Computed values

Crystal	System	Functional	Wiberg bond order from Cu to HS	Cu–Ow Wiberg bond index (min)	Maximum Cu–OH₂ Wiberg bond index
[Cu(HS)(H₂O)₄]+ in water	square pyramidal, doublet; ligand, in any protonation state: sulfide	ωB97M-V/SMD//B3LYP-D4 with no outer waters	0.51	0.07	0.16